First-principles data

At the transition-state theory on HSE06-D3(BJ)//r2SCAN+rVV10 level, the reaction O-H* + O-Hf(C5H5)(NMe2)2* → (O)2Hf(C5H5)(NMe2)* + HNMe2 (later ligand exchange; following O-H* + HfCp(NMe2)3 → O-Hf(C5H5)(NMe2)2* + HNMe2; the grafted Hf is bonded to one O of the surface) on amorphous SiO2 with 4.1 OH per nm² (1.45 nm² cell) (remark: r2SCAN+rVV10 missed its lab check on barriers; one patch of a glass that a learned potential made) shows a log10 of the rate constant in s⁻¹ at 100 °C of 8.5, a log10 of the rate constant in s⁻¹ at 200 °C of 9.4, a log10 of the rate constant in s⁻¹ at 300 °C of 10.0 and a log10 of the rate constant in s⁻¹ at 400 °C of 10.4.

At the HSE06 on r2SCAN geometries level, an O atom (bonded to 1 In and 2 Ga; 3.22 Å from the defect) at an O vacancy holding one H (charge -1; as H on metal; the missing O was bonded to 1 In, 1 Ga and 1 Zn; nearest metals Zn at 1.6 Å, Ga at 2.1 Å, In at 2.7 Å, In at 3.6 Å and In at 3.7 Å) in amorphous InGaZnO4 of low density (5.24 g/cm³) (remark: such values missed their lab check; a learned potential made the glass; metals trap two of the electrons, and in HSE06 such forms are almost never as stable as charge +1; includes a lasting rearrangement of the glass) shows a ¹⁷O quadrupole coupling C_Q (eQV_zz/h) of -3.76 MHz.

According to r2SCAN + T-matrix and Boltzmann transport, C incorporated on the As sublattice (CAs) in aluminum arsenide (AlAs) (charge state -1, free-carrier scattering neglected, defect concentration 1 × 10²⁰ cm⁻³, T = 300 K, RTA) (remark: this method missed its lab check on dopants that give free carriers; the defect's scattering is probably a little low) has a frequency at which the cumulative κ<sub>L</sub> reaches 50% of its total of 1.8 THz and a phonon mean free path at 50% cumulative thermal conductivity of 400 nm.

At the harmonic transition-state theory on rev-vdW-DF2 level, dissociation of adsorbed Ir(CF<sub>3</sub>C(O)CC(CF<sub>3</sub>)O) into Ir* and CF<sub>3</sub>C(O)CC(CF<sub>3</sub>)O* on Ir(111) (remark: this method missed its lab check on barriers) shows a base-10 logarithm of the forward reaction rate constant in s⁻¹ at 200 °C of 2.5, a base-10 logarithm of the forward reaction rate constant in s⁻¹ at 300 °C of 4.5, a base-10 logarithm of the forward reaction rate constant in s⁻¹ at 400 °C of 5.8 and a log10 of the reverse rate coefficient in s⁻¹ per surface site at 300 °C, for unit coverages of the reacting species of 7.5.

At the r²SCAN level, an O atom (bonded to 2 Ga and 2 Zn; 2.60 Å from the defect) at an O vacancy (charge 0; the missing O was bonded to 3 Ga; nearest metals Ga at 1.5 Å, Ga at 1.7 Å, Ga at 2.3 Å, Ga at 3.1 Å and Zn at 3.1 Å) in amorphous indium gallium zinc oxide with an atomic ratio of In:Ga:Zn = 1:4:1 (remark: not checked against measurements; a learned potential made the glass; with the core hole its sign may differ) shows an initial-state O 1s core-level shift (CLS) from the mean O binding energy in the defect-free film of 0.34 eV and an O 1s binding energy shift in the initial-state approximation, relative to the same atom without the defect of 0.05 eV.

According to B3LYP-D4/C-PCM, the second transition state in the aqueous cleavage of the Si-O bond of Si(OSiH3)2F-OSiH3 (a cluster model of SiO2) by HF2⁻ with NH4⁺ (3 further explicit waters, etchant at 1 mol/L, its parts already together, associative path; at this point: Si-O breaks and H transfer) has a Si–O(leaving group) distance of 2.272 Å and a magnitude of the unstable-mode frequency of 144 1/cm.

According to HSE06-D3(BJ)//r2SCAN+rVV10, the etch reaction HfF4(s) + 3 HNMe2(g) → HfF(NMe2)3(g) + 3 HF(g) of HfF<sub>4</sub>(s) (C2/c) (remark: only r2SCAN+rVV10 has a lab check's verdict) has a total reaction energy per atom removed of 5.65 eV.

According to transition-state theory on HSE06-D3(BJ)//r2SCAN+rVV10, the reaction O-H* + HfCl4 → O-HfCl3* + HCl at a full inhibitor layer of CF3COOH (bound by CF3COOH + OH* → C2O2F3* + H2O; 4.2 per nm²), less one molecule per cell, on amorphous HfO2 with 6.7 OH per nm² (1.19 nm² cell, gas at 10 Pa) (remark: not checked against measurements; from a constrained structure, not a true saddle; one patch of a glass that a learned potential made; the products lie above the transition state; with estimated vibrations) has an E<sub>a</sub>(from adsorbed state, 250 °C) in the Arrhenius rate law of 0.77 eV, a log10 k<sub>fwd</sub> (k<sub>fwd</sub> in s⁻¹, adsorbed reactant) at 250 °C of 5.7 and a log10 of the reactive uptake coefficient at 250 °C of -5.7.